Simulation summary

## Ca2MgBi2 (Cmc21)
r²SCAN shifted to the HSE06 gap + SOC results
n (E ∥ a, λ = 589 nm): 4.30
nb(589 nm): 4.28
refractive index at 589 nm for light polarized along c: 4.28